Relaxed structures from a DFT study of these cases:
- I in place of one Ti atom 3.1 Å below the Si/Ti-terminated TiSi(210) surface; axes b < c < a
- I in place of one Ti atom 5.1 Å below the Si/Ti-terminated TiSi(210) surface; axes b < c < a

They can include metastable forms, forms that only their symmetry keeps from distorting, and reference structures, such as a clean host or a free molecule. Many lattices were held, and may come from another functional. Learned potentials proposed many of the starting structures, and made any amorphous part.

A slab (1 I, 40 Si and 39 Ti atoms), relaxed in rev-vdW-DF2 with the first 24 atoms held:
80
Lattice="10.9641 0 0 -4.5495 8.8918 0 0 0 24" pbc="T T F"
Si 2.249 3.132 5.5
Si 7.063 4.437 5.5
Si -0.026 7.578 5.5
Si 4.788 8.883 5.5
Ti 0.701 1.08 5.642
Ti 4.493 4.382 5.642
Ti -1.574 5.526 5.642
Ti 2.218 8.828 5.642
Ti 3.853 1.25 6.136
Ti 8.75 2.393 6.136
Ti 1.578 5.696 6.136
Ti 6.475 6.839 6.136
Si 6.18 2.338 6.278
Si 0.03 3.644 6.278
Si 3.905 6.785 6.278
Si -2.245 8.089 6.278
Si -0.157 1.901 7.926
Si 4.657 3.206 7.926
Si -2.432 6.347 7.926
Si 2.382 7.652 7.926
Ti 2.087 3.151 8.068
Ti 6.984 4.295 8.068
Ti -0.188 7.597 8.068
Ti 4.709 8.741 8.068
Ti 1.444 0.03 8.575
Ti 6.352 1.153 8.57
Ti -0.833 4.477 8.578
Ti 4.073 5.597 8.569
Si 3.775 1.105 8.706
Si 8.593 2.408 8.7
Si 1.492 5.562 8.7
Si 6.316 6.853 8.696
Si 8.412 0.672 10.362
Si 2.262 1.978 10.357
Si 6.133 5.123 10.361
Si -0.016 6.436 10.377
Ti -0.313 1.925 10.496
Ti 4.588 3.067 10.487
Ti -2.591 6.372 10.497
Ti 2.302 7.515 10.502
Ti 7.746 3.237 10.98
Ti 1.676 4.382 10.973
Ti 5.474 7.684 10.97
Ti -0.596 8.844 11.013
Si 6.203 1.182 11.126
Si -0.89 4.334 11.142
Si 3.917 5.645 11.133
Si -3.161 8.774 11.142
Si 3.732 3.893 12.738
Si -0.133 0.762 12.758
Si -2.419 5.216 12.758
Si 1.437 8.352 12.795
Ti 8.242 0.71 12.949
Ti 2.18 1.848 12.937
Ti 5.961 5.149 12.955
Ti -0.107 6.298 12.982
Ti 5.384 2.035 13.366
Ti -0.738 3.158 13.421
Ti 3.038 6.453 13.427
Ti -3.002 7.604 13.439
Si 1.517 4.36 13.535
Si 5.363 7.583 13.529
Si 7.656 3.146 13.558
Si -0.754 8.889 13.693
Ti 3.59 4.025 15.236
Ti -0.184 0.628 15.255
Ti -2.468 5.105 15.261
Ti 1.36 8.414 15.349
Si 1.37 2.696 15.404
Si 6.168 3.845 15.376
Si 3.96 8.343 15.357
Si -0.961 7.212 15.456
Si 4.479 1.676 15.718
Ti 7.932 1.894 15.739
Ti 0.676 5.292 15.691
Ti 5.582 6.274 15.669
Si -0.869 3.186 16.084
Si 2.969 6.321 16.121
Si -3.243 7.544 16.066
I 6.587 0.891 17.908

A slab (1 I, 40 Si and 39 Ti atoms), relaxed in rev-vdW-DF2 with the first 24 atoms held:
80
Lattice="10.9641 0 0 -4.5495 8.8918 0 0 0 24" pbc="T T F"
Si 2.249 3.132 5.5
Si 7.063 4.437 5.5
Si -0.026 7.578 5.5
Si 4.788 8.883 5.5
Ti 0.701 1.08 5.642
Ti 4.493 4.382 5.642
Ti -1.574 5.526 5.642
Ti 2.218 8.828 5.642
Ti 3.853 1.25 6.136
Ti 8.75 2.393 6.136
Ti 1.578 5.696 6.136
Ti 6.475 6.839 6.136
Si 6.18 2.338 6.278
Si 0.03 3.644 6.278
Si 3.905 6.785 6.278
Si -2.245 8.089 6.278
Si -0.157 1.901 7.926
Si 4.657 3.206 7.926
Si -2.432 6.347 7.926
Si 2.382 7.652 7.926
Ti 2.087 3.151 8.068
Ti 6.984 4.295 8.068
Ti -0.188 7.597 8.068
Ti 4.709 8.741 8.068
Ti 1.444 0.031 8.571
Ti 6.353 1.152 8.574
Ti -0.829 4.478 8.574
Ti 4.076 5.598 8.575
Si 3.777 1.106 8.705
Si 8.594 2.408 8.698
Si 1.498 5.561 8.699
Si 6.316 6.854 8.698
Si 8.41 0.68 10.367
Si 2.263 1.977 10.352
Si 6.136 5.126 10.366
Si -0.009 6.433 10.367
Ti -0.311 1.925 10.494
Ti 4.582 3.072 10.498
Ti -2.584 6.373 10.492
Ti 2.311 7.518 10.494
Ti 7.757 3.247 10.971
Ti 1.689 4.381 10.974
Ti 5.473 7.69 10.974
Ti -0.596 8.839 11.007
Si 6.198 1.205 11.142
Si -0.878 4.334 11.135
Si -3.158 8.773 11.138
Si 3.926 5.644 11.15
Si -2.406 5.22 12.75
Si 1.429 8.356 12.748
Si -0.127 0.765 12.752
Si 3.761 3.89 12.779
Ti 2.183 1.845 12.924
Ti 8.251 0.709 12.959
Ti 5.98 5.157 12.958
Ti -0.095 6.294 12.962
Ti 5.36 2.032 13.437
Ti -0.717 3.173 13.415
Ti 3.049 6.484 13.439
Ti -2.983 7.606 13.43
Si 7.668 3.154 13.54
Si 1.548 4.379 13.528
Si 5.375 7.598 13.537
Si 3.81 0.004 13.723
Ti -0.16 0.627 15.25
Ti 1.442 8.294 15.24
Si 1.368 2.712 15.321
Ti 3.651 3.955 15.312
Ti -2.393 5.113 15.252
Si 6.289 3.918 15.439
Si -0.909 7.223 15.459
Si 3.981 8.369 15.457
Ti 8.021 1.925 15.685
Ti 0.721 5.299 15.679
Ti 5.643 6.323 15.664
Si 5.45 1.746 15.996
Si -0.809 3.202 16.1
Si 3.027 6.296 16.121
Si -3.179 7.562 16.065
I 3.771 2.576 17.822

A slab (1 I, 40 Si and 39 Ti atoms), relaxed in rev-vdW-DF2 with the first 24 atoms held:
80
Lattice="10.9641 0 0 -4.5495 8.8918 0 0 0 24" pbc="T T F"
Si 2.249 3.132 5.5
Si 7.063 4.437 5.5
Si -0.026 7.578 5.5
Si 4.788 8.883 5.5
Ti 0.701 1.08 5.642
Ti 4.493 4.382 5.642
Ti -1.574 5.526 5.642
Ti 2.218 8.828 5.642
Ti 3.853 1.25 6.136
Ti 8.75 2.393 6.136
Ti 1.578 5.696 6.136
Ti 6.475 6.839 6.136
Si 6.18 2.338 6.278
Si 0.03 3.644 6.278
Si 3.905 6.785 6.278
Si -2.245 8.089 6.278
Si -0.157 1.901 7.926
Si 4.657 3.206 7.926
Si -2.432 6.347 7.926
Si 2.382 7.652 7.926
Ti 2.087 3.151 8.068
Ti 6.984 4.295 8.068
Ti -0.188 7.597 8.068
Ti 4.709 8.741 8.068
Ti 1.442 0.029 8.572
Ti 6.354 1.151 8.565
Ti -0.833 4.477 8.574
Ti 4.076 5.599 8.575
Si 3.772 1.115 8.693
Si 8.594 2.407 8.698
Si 1.495 5.555 8.698
Si 6.315 6.856 8.704
Si 8.416 0.673 10.364
Si 2.265 1.981 10.36
Si 6.133 5.119 10.353
Si -0.009 6.424 10.368
Ti -0.311 1.929 10.495
Ti 4.576 3.076 10.509
Ti -2.589 6.364 10.502
Ti 2.329 7.493 10.495
Ti 7.753 3.248 10.973
Ti 1.679 4.383 10.971
Ti 5.47 7.674 10.995
Ti -0.591 8.838 10.964
Si 6.205 1.198 11.119
Si -0.886 4.334 11.141
Si -3.162 8.772 11.131
Si 3.928 5.599 11.166
Si -0.138 0.76 12.745
Si 1.468 8.327 12.726
Si -2.394 5.22 12.794
Ti 2.201 1.829 12.919
Si 3.786 3.908 12.911
Ti 5.996 5.182 12.926
Ti 8.243 0.706 12.961
Ti -0.08 6.275 12.962
Ti 5.376 1.963 13.409
Ti -0.697 3.17 13.422
Ti 3.076 6.488 13.436
Ti -2.999 7.617 13.432
Si 7.667 3.161 13.533
Si -0.733 8.805 13.523
Si 1.577 4.396 13.563
Si 5.386 7.585 13.6
Ti -0.231 0.714 15.241
Si 6.053 3.87 15.19
Ti 1.358 8.372 15.227
Ti -2.502 5.083 15.347
Si 1.335 2.807 15.372
Si 3.926 8.409 15.446
Si -0.95 7.205 15.46
Ti 3.007 0.9 15.65
Ti 7.895 1.949 15.699
Ti 0.698 5.331 15.695
Ti 5.691 6.413 15.858
Si -3.156 7.86 16.029
Si 5.362 1.827 16.108
Si -0.893 3.216 16.085
Si 3.048 6.319 16.085
I 7.107 5.385 18.046

A slab (1 I, 40 Si and 39 Ti atoms), relaxed in rev-vdW-DF2 with the first 24 atoms held:
80
Lattice="10.9641 0 0 -4.5495 8.8918 0 0 0 24" pbc="T T F"
Si 2.249 3.132 5.5
Si 7.063 4.437 5.5
Si -0.026 7.578 5.5
Si 4.788 8.883 5.5
Ti 0.701 1.08 5.642
Ti 4.493 4.382 5.642
Ti -1.574 5.526 5.642
Ti 2.218 8.828 5.642
Ti 3.853 1.25 6.136
Ti 8.75 2.393 6.136
Ti 1.578 5.696 6.136
Ti 6.475 6.839 6.136
Si 6.18 2.338 6.278
Si 0.03 3.644 6.278
Si 3.905 6.785 6.278
Si -2.245 8.089 6.278
Si -0.157 1.901 7.926
Si 4.657 3.206 7.926
Si -2.432 6.347 7.926
Si 2.382 7.652 7.926
Ti 2.087 3.151 8.068
Ti 6.984 4.295 8.068
Ti -0.188 7.597 8.068
Ti 4.709 8.741 8.068
Ti 1.444 0.028 8.574
Ti 6.353 1.153 8.572
Ti -0.831 4.481 8.569
Ti 4.073 5.598 8.579
Si 3.775 1.112 8.703
Si 8.594 2.41 8.698
Si 1.495 5.556 8.701
Si 6.315 6.851 8.697
Si 8.411 0.677 10.358
Si 2.265 1.98 10.359
Si 6.13 5.122 10.358
Si -0.008 6.431 10.371
Ti -0.306 1.925 10.492
Ti 4.573 3.076 10.513
Ti -2.589 6.368 10.489
Ti 2.326 7.5 10.501
Ti 7.752 3.248 10.972
Ti 1.678 4.38 10.978
Ti 5.469 7.679 10.975
Ti -0.595 8.842 10.997
Si 6.2 1.204 11.138
Si -0.889 4.334 11.121
Si -3.161 8.766 11.138
Si 3.926 5.604 11.169
Si -0.133 0.77 12.742
Si 1.469 8.336 12.746
Si -2.402 5.225 12.756
Ti 8.25 0.72 12.941
Ti 2.223 1.813 12.917
Si 3.779 3.915 12.911
Ti 5.99 5.174 12.943
Ti -0.077 6.274 12.969
Ti 5.368 1.991 13.447
Ti -0.744 3.175 13.385
Si 7.648 3.161 13.531
Ti 3.07 6.482 13.452
Ti -2.991 7.612 13.451
Si 5.376 7.594 13.527
Si 1.564 4.397 13.574
Si -0.722 8.811 13.597
Ti -0.188 0.601 15.249
Si 1.236 2.671 15.169
Si 6.168 3.902 15.331
Ti -2.407 5.056 15.266
Ti 1.388 8.318 15.252
Si 3.942 8.417 15.407
Si -0.887 7.155 15.474
Ti 7.926 1.94 15.69
Ti 5.687 6.426 15.698
Ti 2.998 0.904 15.79
Ti 0.78 5.233 15.8
Si 5.42 1.753 16.066
Si -0.875 3.154 16.09
Si 3.091 6.359 16.098
Si -3.115 7.658 16.14
I 2.694 3.269 17.562

A slab (1 I, 40 Si and 39 Ti atoms), relaxed in rev-vdW-DF2 with the first 24 atoms held:
80
Lattice="10.9641 0 0 -4.5495 8.8918 0 0 0 24" pbc="T T F"
Si 2.249 3.132 5.5
Si 7.063 4.437 5.5
Si -0.026 7.578 5.5
Si 4.788 8.883 5.5
Ti 0.701 1.08 5.642
Ti 4.493 4.382 5.642
Ti -1.574 5.526 5.642
Ti 2.218 8.828 5.642
Ti 3.853 1.25 6.136
Ti 8.75 2.393 6.136
Ti 1.578 5.696 6.136
Ti 6.475 6.839 6.136
Si 6.18 2.338 6.278
Si 0.03 3.644 6.278
Si 3.905 6.785 6.278
Si -2.245 8.089 6.278
Si -0.157 1.901 7.926
Si 4.657 3.206 7.926
Si -2.432 6.347 7.926
Si 2.382 7.652 7.926
Ti 2.087 3.151 8.068
Ti 6.984 4.295 8.068
Ti -0.188 7.597 8.068
Ti 4.709 8.741 8.068
Ti 1.441 0.032 8.583
Ti 6.344 1.144 8.55
Ti -0.837 4.467 8.589
Ti 4.079 5.597 8.583
Si 3.765 1.114 8.683
Si 8.589 2.387 8.723
Si 1.491 5.555 8.696
Si 6.32 6.853 8.697
Si 2.271 1.991 10.369
Si 6.144 5.12 10.37
Si -0.013 6.423 10.375
Ti 2.318 7.5 10.445
Si 8.436 0.686 10.453
Ti -0.299 1.926 10.496
Ti 4.586 3.07 10.49
Ti -2.582 6.378 10.502
Ti 7.753 3.258 11.02
Ti 1.703 4.399 10.984
Ti 5.536 7.68 10.971
Ti -0.594 8.849 10.951
Si 6.2 1.2 11.103
Si -0.876 4.32 11.159
Si 3.939 5.666 11.159
Si -3.133 8.792 11.157
Si 1.329 8.213 12.627
Si -0.123 0.782 12.766
Si 3.789 3.889 12.772
Si -2.411 5.268 12.777
Ti 2.236 1.842 12.97
Ti 5.996 5.161 12.974
Ti -0.114 6.235 13.004
Ti 5.412 2.014 13.446
Ti -0.678 3.224 13.484
Ti 3.111 6.487 13.46
Ti -2.926 7.634 13.463
Si 1.588 4.377 13.564
Si 5.523 7.548 13.56
Si -0.709 8.83 13.559
Si 7.677 3.305 13.66
I 7.971 0.503 13.763
Ti -0.193 0.646 15.33
Ti 3.632 3.974 15.288
Ti -2.439 5.163 15.323
Ti 1.377 8.382 15.305
Si 1.345 2.763 15.459
Si 6.207 4.022 15.524
Si -0.905 7.222 15.472
Ti 2.986 0.874 15.699
Ti 0.71 5.307 15.71
Ti 5.619 6.478 15.765
Ti 7.893 1.99 15.909
Si 5.262 1.913 16.139
Si 3.002 6.35 16.137
Si -3.138 7.687 16.138
Si -0.888 3.261 16.153
Si 4.059 8.435 16.482

A slab (1 I, 40 Si and 39 Ti atoms), relaxed in rev-vdW-DF2 with the first 24 atoms held:
80
Lattice="10.9641 0 0 -4.5495 8.8918 0 0 0 24" pbc="T T F"
Si 2.249 3.132 5.5
Si 7.063 4.437 5.5
Si -0.026 7.578 5.5
Si 4.788 8.883 5.5
Ti 0.701 1.08 5.642
Ti 4.493 4.382 5.642
Ti -1.574 5.526 5.642
Ti 2.218 8.828 5.642
Ti 3.853 1.25 6.136
Ti 8.75 2.393 6.136
Ti 1.578 5.696 6.136
Ti 6.475 6.839 6.136
Si 6.18 2.338 6.278
Si 0.03 3.644 6.278
Si 3.905 6.785 6.278
Si -2.245 8.089 6.278
Si -0.157 1.901 7.926
Si 4.657 3.206 7.926
Si -2.432 6.347 7.926
Si 2.382 7.652 7.926
Ti 2.087 3.151 8.068
Ti 6.984 4.295 8.068
Ti -0.188 7.597 8.068
Ti 4.709 8.741 8.068
Ti 6.348 1.142 8.533
Ti 1.447 0.034 8.593
Ti -0.834 4.466 8.594
Ti 4.079 5.601 8.574
Si 3.77 1.111 8.692
Si 8.591 2.396 8.717
Si 1.494 5.556 8.699
Si 6.322 6.867 8.711
Si 6.143 5.127 10.346
Si 8.43 0.681 10.406
Si 2.291 1.987 10.376
Si -0.013 6.414 10.374
Ti -0.268 1.931 10.478
Ti 4.6 3.084 10.493
Ti -2.581 6.36 10.539
Ti 2.295 7.514 10.475
Ti 7.743 3.244 11.005
Ti 1.706 4.401 10.994
Ti 5.523 7.706 11.016
Ti -0.587 8.816 10.967
Si 6.154 1.172 11.056
Si 3.924 5.692 11.141
Si -0.883 4.325 11.182
Si -3.119 8.784 11.171
Si -0.08 0.79 12.777
Si 3.813 3.929 12.761
Si 1.545 8.341 12.779
Si -2.436 5.094 12.868
Ti 5.987 5.337 12.876
Ti 2.269 1.852 12.974
Ti -0.085 6.262 12.971
I 8.126 1.714 13.32
Ti 5.364 1.995 13.405
Ti -0.605 3.236 13.505
Ti 3.134 6.481 13.493
Ti -2.935 7.596 13.462
Si -0.678 8.792 13.546
Si 1.63 4.408 13.566
Si 5.414 7.695 13.665
Si 6.379 3.889 14.801
Ti -0.047 0.706 15.346
Ti 3.765 4.014 15.314
Ti 1.375 8.398 15.314
Ti -2.45 5.117 15.426
Si 1.455 2.81 15.462
Si -0.898 7.199 15.454
Si 4.016 8.422 15.626
Ti 3.034 0.86 15.692
Ti 0.783 5.342 15.728
Ti 5.711 6.266 15.785
Ti 7.913 2.111 15.935
Si 5.315 1.954 16.122
Si -3.137 7.681 16.126
Si -0.797 3.257 16.153
Si 3.049 6.352 16.175
Si 6.346 4.085 17.113

A slab (1 I, 40 Si and 39 Ti atoms), relaxed in rev-vdW-DF2 with the first 24 atoms held:
80
Lattice="10.9641 0 0 -4.5495 8.8918 0 0 0 24" pbc="T T F"
Si 2.249 3.132 5.5
Si 7.063 4.437 5.5
Si -0.026 7.578 5.5
Si 4.788 8.883 5.5
Ti 0.701 1.08 5.642
Ti 4.493 4.382 5.642
Ti -1.574 5.526 5.642
Ti 2.218 8.828 5.642
Ti 3.853 1.25 6.136
Ti 8.75 2.393 6.136
Ti 1.578 5.696 6.136
Ti 6.475 6.839 6.136
Si 6.18 2.338 6.278
Si 0.03 3.644 6.278
Si 3.905 6.785 6.278
Si -2.245 8.089 6.278
Si -0.157 1.901 7.926
Si 4.657 3.206 7.926
Si -2.432 6.347 7.926
Si 2.382 7.652 7.926
Ti 2.087 3.151 8.068
Ti 6.984 4.295 8.068
Ti -0.188 7.597 8.068
Ti 4.709 8.741 8.068
Ti 1.475 0.027 8.577
Ti 6.308 1.165 8.558
Si 8.598 2.488 8.638
Ti -0.821 4.49 8.586
Ti 4.052 5.56 8.554
Si 3.758 1.118 8.71
Si 1.492 5.555 8.716
Si 6.36 6.816 8.66
Si 8.106 1.004 10.278
Si 2.232 1.958 10.386
Si 6.085 5.124 10.368
Si -0.018 6.412 10.387
Ti -0.369 1.87 10.536
Ti 4.532 3.072 10.496
Ti -2.593 6.367 10.492
Ti 2.308 7.531 10.514
I 5.042 8.03 10.776
Ti 7.688 3.307 10.989
Ti 1.636 4.351 11.013
Ti -0.597 8.825 10.998
Si 6.067 1.233 11.225
Si -0.922 4.311 11.165
Si 3.86 5.551 11.204
Si -3.131 8.766 11.202
Si 3.735 3.838 12.814
Si -2.443 5.243 12.786
Si 1.495 8.301 12.807
Si -0.076 0.815 12.913
Ti 8.253 0.707 12.961
Ti 2.219 1.813 13.022
Ti 5.922 5.148 13.015
Ti -0.084 6.251 12.988
Ti 5.327 1.992 13.525
Ti -0.754 3.169 13.483
Ti 3.062 6.41 13.54
Ti -2.996 7.613 13.524
Si 7.622 3.16 13.569
Si 1.532 4.328 13.592
Si -0.717 8.774 13.587
Si 5.367 7.596 13.67
Ti 3.612 3.924 15.325
Ti -2.466 5.081 15.301
Ti 1.338 8.359 15.315
Ti -0.191 0.647 15.392
Si 1.337 2.738 15.532
Si 6.197 3.921 15.489
Si -0.946 7.169 15.492
Si 3.918 8.371 15.517
Ti 2.969 0.821 15.736
Ti 7.89 1.918 15.721
Ti 0.689 5.275 15.745
Ti 5.609 6.347 15.812
Si 5.267 1.835 16.177
Si -0.917 3.199 16.16
Si 2.979 6.284 16.2
Si -3.183 7.629 16.186
